At the r2SCAN ΔSCF on r2SCAN+rVV10 geometries level, a C atom (bonded to 2 H, C and Al; one of 2 alike) of intact adsorbed AlEt3 on clean (001)-oriented monoclinic HfO2 surface (adsorbed at an areal density of 0.95/nm²) (remark: not checked against measurements; the surface is metastable, as it has a lower form; at best metastable, as a reacted form is lower) shows a C 1s binding energy minus that of C with bonds to 2 H, C and Al in triethylaluminium vapour of -0.64 eV, an initial-state C 1s binding-energy shift with respect to C bonded to 2 H, C and Al in the gas-phase AlEt3 molecule of 0.34 eV and a final-state part of the C 1s CLS vs. C bonded to 2 H, C and Al in gas-phase triethylaluminum of -0.98 eV.
According to rev-vdW-DF2, the band of the B-H stretch of BH3 bonded to Si (the lower in wavenumber of 2 such; one mode per cell) at the reacting site after the step B2H6(g) → BH3* + BH3(g) (at two neighbouring top atoms (bare Si and bare Si)) on Si(111) surface with all other sites capped by H (1.2 nm² per periodic cell) (remark: the product may have lower forms) has a harmonic wavenumber of 2177 cm-1.
At the r²SCAN level, an In atom (bonded to 5 O; 3.84 Å from the defect) at interstitial H (charge -1; as a hydroxyl; nearest metals Zn at 2.5 Å, Zn at 2.7 Å, In at 2.8 Å, In at 2.8 Å and In at 2.9 Å) in a-In-Zn-O (cation ratio In:Zn = 5:1) (remark: such values missed their lab check, which had only other elements; a learned potential made the glass; it may ionize in a larger cell; metals trap two of the electrons, and in HSE06 such forms are almost never as stable as charge +1; the sign means little, as η is near 1) shows a quadrupole coupling constant C_Q of ¹¹⁵In of 146 MHz and an EFG asymmetry parameter η of 0.95.
According to HISS, a Si dangling bond (backed by three Si) with added OH near the interface of HfSiO4 on Si(001) (0.6 Å into the Si from interface 2, the lower (001) face of Si against HfSiO4) (remark: one site in one model; the site was built around H, so may be tight; a lower structure may be missing; its depth differs with its charge; not checked against measurements) has a reaction energy for passivation exchanging atoms with gas-phase O2 and H2, Fermi level at mid-gap of Si, exothermic negative of -4.56 eV and a reaction energy ΔE of defect + H2O → passivated defect + 1/2 H2 (Fermi level at Si midgap, negative when exothermic) of -1.80 eV.
At the DFT-LDA level, O-deficient, K-doped monoclinic Hf0.5Zr0.5O2 (P21/c), 6.25% of cation sites holding K and 4.69% of O sites empty for charge neutrality (zero stress, one Hf15Zr15K2O61 special quasirandom structure (SQS)) (remark: not checked against measurements; a more distorted form of the stress-free polar phase is lower) shows a total energy difference with respect to the polar Pca2_1 polymorph of -29.6 meV per formula unit.
According to HSE, a defect pair of chlorine on the oxygen site and a hydrogen interstitial (Cl_O–H_i) in monoclinic ZrO2 (P21/c) (charge -1, spin 1/2, on the O site with 3 Zr at a mean 2.09 Å, about C1 symmetry, nucleus: Zr with 7 O at 2.05 to 2.34 Å and 1 Cl at 3.28 Å, 4.02 Å from the atom with the most spin) (remark: hardly checked against measurements for such a metal; much of the isotropic part may be the PAW potential's error; the isotropic part is numerically unsure by about 3 MHz; the orbital term is left out, and may be large; the isotropic part lacks core polarization) has a ⁹¹Zr hyperfine interaction tensor eigenvalue closest to zero of 2.50 MHz, a ⁹¹Zr hyperfine interaction tensor eigenvalue of second-largest magnitude of 3.82 MHz and a largest-magnitude principal value of the ⁹¹Zr hyperfine tensor of 5.85 MHz.
At the rev-vdW-DF2 level, the band of the symmetric Ru-C stretch of CH3 bonded to three Ru (one mode per cell) at the reacting site after the step SiMe3* → SiMe2* + Me* (earlier: SiMe3(NMe2) dissociates at its bond to NMe2) on bare Ru(0001) (1.0 nm² cell) (remark: the product may have lower forms) shows an average bond length for the stretching mode of 2.282 angstrom.
According to r²SCAN, an In atom (bonded to 5 O; 3.89 Å from the defect) at interstitial H (charge -1; as H on metal; nearest metals Zn at 1.9 Å, Ga at 2.0 Å, In at 2.1 Å, In at 3.1 Å and In at 3.1 Å) in amorphous In-Ga-Zn-O (In:Ga:Zn = 10:1:1) (remark: such values missed their lab check, which had only other elements; a learned potential made the glass; usually not the lowest form at this charge) has a quadrupole coupling constant C_Q of ¹¹⁵In of -154 MHz and an EFG asymmetry parameter η of 0.85.